Computed values

HfZrSe₂Te₂ in Pm, #6 was studied in LDA, where its ΔE_f equals -1.14 eV per atom.

A sheet of Ga2TeSe (two layers, parallel, Se over Te) was studied in PBE+D3(BJ), where its theoretical minimum direct band gap equals 0.915 eV.